First-principles data

amorphous InGaZnO4 cooled from the melt at 270 K/ps, In atom (bonded to 5 O at 2.07 to 2.38 Å), pristine, quenched model 7 by r²SCAN (remark: such values missed their lab check, which had only other elements; a learned potential made the glass) => ¹¹⁵In quadrupolar coupling constant C_Q 382 MHz, asymmetry ηQ of the quadrupole coupling tensor 0.67